Computed values

crystal	symmetry	case	theory	remark	change in total magnetic moment [Bohr magnetons]
hexagonal manganese aluminum silicide Mn₃Al₉Si	P6₃/mmc, hexagonal	neutral silicon-site vacancy, Si-rich	r2SCAN	ends as Al on Si's site, 4.3 Å from a vacancy of Al	0.3
Ag3BiSe4	C2/m	neutral Bi vacancy, Bi-rich	r2SCAN	ends as Ag on Bi's site beside a vacancy of Ag	0.0
tetragonal iridium zinc indium boride Ir₅ZnIn₂B₂	P4/mbm, tetragonal	neutral zinc-site vacancy, Zn-rich	r2SCAN	ends as In on Zn's site beside a vacancy of In	0.0
Mg2Mn3ScS8	C2/m	neutral Sc vacancy, Sc-rich	r2SCAN	ends as Mg on Sc's site, 4.4 Å from a vacancy of Mg	-0.4
cubic Mn-V-Ga compound Mn₂VGa	Fm-3m, cubic	neutral gallium-site vacancy, Ga-rich	r2SCAN	ends as V on Ga's site beside a vacancy of V	0.2
stannite Cu₂HgSiTe₄	-	neutral silicon-site vacancy, Si-rich	r2SCAN+rVV10	ends as Cu on Si's site, 4.2 Å from a vacancy of Cu	0.0
tetragonal Mn₅SiB₂	I4/mcm, tetragonal	neutral silicon-site vacancy, Si-rich	r2SCAN	ends as B on Si's site beside a vacancy of B	-0.5
trigonal AgScP₂S₆	P-31c, trigonal	neutral scandium-site vacancy, Sc-rich	r2SCAN+rVV10	ends as Ag on Sc's site beside a vacancy of Ag	1
monoclinic Sr₂Bi₂O₂Se₃	C2/m, monoclinic	neutral strontium-site vacancy, Sr-rich	r2SCAN	ends as Bi on Sr's site beside a vacancy of Bi	0.0
monoclinic titanium vanadium carbide Ti₂V₂C₃	C2/m, monoclinic	neutral titanium-site vacancy, Ti-rich	r2SCAN	ends as V on Ti's site beside a vacancy of V	0.0
orthorhombic tantalum iron germanide TaFeGe	Pnma, orthorhombic	neutral germanium-site vacancy, Ge-rich	r2SCAN	ends as Fe on Ge's site, 4.3 Å from a vacancy of Fe	5
rhombohedral Ca₃Si₉B₃₆C	R3m, rhombohedral	neutral silicon-site vacancy, 3a position, fractional coordinates 0, 0, 0.71, silicon-rich environment	r2SCAN	ends as B on Si's site beside a vacancy of B	0.0
monoclinic Ni₂GeSi	P2₁/m, monoclinic	neutral silicon-site vacancy, Si-rich	r2SCAN	ends as Ge on Si's site, 4.6 Å from a vacancy of Ge	0.0
Cu2ZnSiS4	Pmn21	neutral Zn vacancy, Zn-rich	r2SCAN	ends as Cu on Zn's site beside a vacancy of Cu	0.0
Co3Ge2	R-3m	neutral Ge vacancy, site 6c at 0 0 0.12, Ge-rich	r2SCAN	ends as Co on Ge's site, 4.3 Å from a vacancy of Co	4.5
triclinic bismuth tantalum oxide Bi₄Ta₂O₁₁	P-1, triclinic	neutral tantalum-site vacancy, Wyckoff 2i, x = 0.41, y = 0.2, z = 0.69, tantalum-rich growth	r2SCAN	ends as Bi on Ta's site beside a vacancy of Bi	1
rhombohedral Co-Ni-Ir-Al compound Co₂NiIrAl₄	R-3m, rhombohedral	neutral nickel-site vacancy, Ni-rich	r2SCAN	ends as Co on Ni's site beside a vacancy of Co	1.8
stannite-type Cu₂ZnSiTe₄	-	neutral silicon-site vacancy, Si-rich	r2SCAN+rVV10	ends as Cu on Si's site beside a vacancy of Cu	0.0
delafossite AgInO₂	R-3m, rhombohedral	neutral indium-site vacancy, In-rich	r2SCAN	ends as Ag on In's site beside a vacancy of Ag	1
orthorhombic niobium chromium phosphide NbCrP	Pnma, orthorhombic	neutral niobium-site vacancy, Nb-rich	r2SCAN	ends as Cr on Nb's site beside a vacancy of Cr	-5
L12 NbRu₃	-	neutral niobium-site vacancy, Nb-rich	r2SCAN	ends as Ru on Nb's site, 4.7 Å from a vacancy of Ru	0.0
epsilon-Fe₅Al₈	-	neutral iron-site vacancy, 12e (0.36, 0, 0), Fe-rich environment	r2SCAN	ends as Al on Fe's site beside a vacancy of Al	3.1
Ti3AlC2	P63/mmc	neutral Ti vacancy, site 4f at 1/3 2/3 0.13, Ti-rich	r2SCAN	ends as Al on Ti's site beside a vacancy of Al	0.0
AgCr2Te4	Fd-3m	neutral Cr vacancy, Cr-rich	r2SCAN+rVV10	ends as Ag on Cr's site, 4.7 Å from a vacancy of Ag	-3.4
tetragonal lanthanum scandium silicide LaScSi	I4/mmm, tetragonal	neutral lanthanum-site vacancy, La-rich	r2SCAN	ends as Sc on La's site beside a vacancy of Sc	-3.2
tetragonal palladium zinc selenide Pd₅ZnSe	P4/mmm, tetragonal	neutral zinc-site vacancy, Zn-rich	r2SCAN	ends as Pd on Zn's site beside a vacancy of Pd	0.0
γ′-TiCo₃	-	neutral titanium-site vacancy, Ti-rich	r2SCAN	ends as Co on Ti's site beside a vacancy of Co	3.7
orthorhombic Cu₂GeSe₃	Imm2, orthorhombic	neutral germanium-site vacancy, Ge-rich	r2SCAN	ends as Cu on Ge's site beside a vacancy of Cu	0.0